Simulation summary

Compound & Symmetry & Functional & Volume [Å3/atom] \\
\hline
MgPt$_{4}$PdSb & P4/mmm & HSE12+SOC & 17 \\